Simulation summary

[Boltzmann equation in PET-OMat, on a structure that the potential relaxed and DFT didn't] FeNaO4Pt in #10, temperature: 300: share of the lattice thermal conductivity that is tunnelling between modes at 300 K by the Boltzmann equation in a learned potential = 1.88 %, share of the heat-carrying phonons' scattering that is by four-phonon collisions at 300 K by the Boltzmann equation in a learned potential = 9.4 %, free path beyond which half of the heat is carried at 300 K by the Boltzmann equation in a learned potential = 31.6 nm, lattice thermal conductivity along a at 300 K by the Boltzmann equation in a learned potential = 9.33 W/(m K), lattice thermal conductivity along b at 300 K by the Boltzmann equation in a learned potential = 20.82 W/(m K), lattice thermal conductivity along c at 300 K by the Boltzmann equation in a learned potential = 2.57 W/(m K)
[Boltzmann equation in PET-MAD, on a structure that the potential relaxed and DFT didn't] As2Mg5Sb2Zn in #156, temperature: 300: share of the lattice thermal conductivity that is tunnelling between modes at 300 K by the Boltzmann equation in a learned potential = 25.82 %, share of the heat-carrying phonons' scattering that is by four-phonon collisions at 300 K by the Boltzmann equation in a learned potential = 9.7 %, free path beyond which half of the heat is carried at 300 K by the Boltzmann equation in a learned potential = 5.9 nm, lattice thermal conductivity along a at 300 K by the Boltzmann equation in a learned potential = 0.90 W/(m K), lattice thermal conductivity along b at 300 K by the Boltzmann equation in a learned potential = 0.90 W/(m K), lattice thermal conductivity along c at 300 K by the Boltzmann equation in a learned potential = 0.83 W/(m K)
[Boltzmann equation in PET-MAD, on a structure that the potential relaxed and DFT didn't] CuGaP2Zn in #115, temperature: 300: share of the lattice thermal conductivity that is tunnelling between modes at 300 K by the Boltzmann equation in a learned potential = 5.45 %, share of the heat-carrying phonons' scattering that is by four-phonon collisions at 300 K by the Boltzmann equation in a learned potential = 18.7 %, free path beyond which half of the heat is carried at 300 K by the Boltzmann equation in a learned potential = 11.8 nm, lattice thermal conductivity along a at 300 K by the Boltzmann equation in a learned potential = 2.56 W/(m K), lattice thermal conductivity along b at 300 K by the Boltzmann equation in a learned potential = 2.56 W/(m K), lattice thermal conductivity along c at 300 K by the Boltzmann equation in a learned potential = 2.18 W/(m K)
[Boltzmann equation in PET-MAD, on a structure that the potential relaxed and DFT didn't] F4Ga2O in #9, temperature: 300: share of the lattice thermal conductivity that is tunnelling between modes at 300 K by the Boltzmann equation in a learned potential = 7.00 %, share of the heat-carrying phonons' scattering that is by four-phonon collisions at 300 K by the Boltzmann equation in a learned potential = 6.0 %, free path beyond which half of the heat is carried at 300 K by the Boltzmann equation in a learned potential = 27.7 nm, lattice thermal conductivity along a at 300 K by the Boltzmann equation in a learned potential = 5.03 W/(m K), lattice thermal conductivity along b at 300 K by the Boltzmann equation in a learned potential = 5.51 W/(m K), lattice thermal conductivity along c at 300 K by the Boltzmann equation in a learned potential = 6.75 W/(m K)